DFT results

[transition-state theory on rev-vdW-DF2//r2SCAN+rVV10] methylated amorphous SiO2 (a model of SiOCH), with 2.8 Si-CH3 and 1.4 OH per nm², carrying the product of O-H* + RuCpEt(CO)2 → O-RuEt(CO)2* + CpH, H2 adsorbed, 1.45 nm² surface unit cell, gas-phase pressure of 10 Pa (remark: not checked against measurements; one patch of a glass that a learned potential made; the adsorbed molecule has a nearly broken bond; the slab may have a lower form): log10 θ_eq of the intact molecule at 250 °C, neglecting reactions = -11.5
[transition-state theory on rev-vdW-DF2//r2SCAN+rVV10] bare (110) face of tungsten, HfCl4 adsorbed on a full inhibitor layer of benzotriazole (bound by benzotriazole → C6H5N3*; 2.0 per nm²), less one molecule per cell,, 1.48 nm² surface unit cell, gas-phase pressure of 10 Pa (remark: not checked against measurements; with estimated vibrations): log10 θ_eq of the intact molecule at 250 °C, neglecting reactions = 0.0
[transition-state theory on rev-vdW-DF2//r2SCAN+rVV10] bare TiN(100) slab, tricarbonyl(2,3-dimethylbutadiene)ruthenium adsorbed on a full inhibitor layer of butanal (bound by butanal → C4H7O* + ½ H2; 5.6 per nm²), 1.78 nm² surface unit cell, gas-phase pressure of 10 Pa (remark: not checked against measurements; with estimated vibrations): log10 θ_eq of the intact molecule at 250 °C, neglecting reactions = -9.9
[transition-state theory on HSE06-D3(BJ)//r2SCAN+rVV10] β-Si3N4(0001) with 6.0 OH and 6.0 NH per nm², carrying the product of O-H* + MoO2(acac)2 → O-MoO2(acac)* + Hacac, H2 adsorbed, 1.50 nm² cell, gas at 10 Pa (remark: not checked against measurements; the slab has a lower form): log10 θ_eq of the intact molecule at 250 °C, neglecting reactions = -7.3
[transition-state theory on rev-vdW-DF2//r2SCAN+rVV10] amorphous Al2O3 with 7.2 OH/nm², WF6 adsorbed on a full inhibitor layer of acetic acid (bound by AcOH + OH* → C2H3O2* + H2O; 5.4 per nm²), less one molecule per cell,, 1.11 nm² surface unit cell, gas-phase pressure of 10 Pa (remark: not checked against measurements; one patch of a glass that a learned potential made; the reference layer relaxed to a lower form; the slab has a lower form; with estimated vibrations): log10 θ_eq of the intact molecule at 400 °C, neglecting reactions = -9.7
[transition-state theory on ωB97M-V//r2SCAN+rVV10] amorphous HfO2 with 6.7 OH/nm², benzenethiol adsorbed, 1.19 nm² surface unit cell, gas-phase pressure of 10 Pa (remark: not checked against measurements; one patch of a glass that a learned potential made): log10 θ_eq of the intact molecule at 250 °C, neglecting reactions = -3.8
[transition-state theory on rev-vdW-DF2//r2SCAN+rVV10] bare (0001) face of ruthenium, bis(ethylcyclopentadienyl)ruthenium adsorbed on a full inhibitor layer of pivalic acid (bound by tBuCOOH → C5H9O2* + ½ H2; 3.8 per nm²), 1.57 nm² surface unit cell, gas-phase pressure of 10 Pa (remark: not checked against measurements; with estimated vibrations): log10 θ_eq of the intact molecule at 250 °C, neglecting reactions = -9.6
[transition-state theory on rev-vdW-DF2//r2SCAN+rVV10] bare (110) face of molybdenum, tricarbonyl(trimethylenemethane)ruthenium adsorbed on a full inhibitor layer of butanethiol (bound by BuSH → C4H9S* + ½ H2; 5.9 per nm²), 1.54 nm² surface unit cell, gas-phase pressure of 10 Pa (remark: not checked against measurements; with estimated vibrations): log10 θ_eq of the intact molecule at 250 °C, neglecting reactions = -11.6
[transition-state theory on HSE06-D3(BJ)//r2SCAN+rVV10] Cu2O(100) with 5.6 bridging OH per nm² (a model of copper's native oxide), bis(ethylcyclopentadienyl)ruthenium adsorbed on a full inhibitor layer of (dimethylamino)trimethylsilane (bound by SiMe3(NMe2) + H* → SiC3H9* + C2H7N; 2.8 per nm²), 1.43 nm² cell, gas at 10 Pa (remark: not checked against measurements; with estimated vibrations): log10 θ_eq of the intact molecule at 250 °C, neglecting reactions = -7.9
[transition-state theory on rev-vdW-DF2//r2SCAN+rVV10] (NH2 + H)/Si(100)-(2×1) (1 NH2 and 1 H per dimer, all NH2 on the same side of the row), (dimethylamino)trimethylsilane adsorbed, 1.18 nm² surface unit cell, gas-phase pressure of 10 Pa (remark: not checked against measurements): log10 θ_eq of the intact molecule at 250 °C, neglecting reactions = -9.2